Ga1 Mn1 Sn1, (001) slab, film thickness ~12 Å by LDA => work function 4.8 eV
Ga6 La1 (space group P4/nbm, #125), (101) face, 11.8 Å slab by PBEsol => work function 4.2 eV
Sc1 Sn1 Te1 (space group P4/nmm, #129), (001) face, 8.8 Å slab by HSE06 => work function 5.5 eV
Se1 Te1 Zr1 (space group C2/m, #12), isolated sheet, 2L by LDA => work function 5.3 eV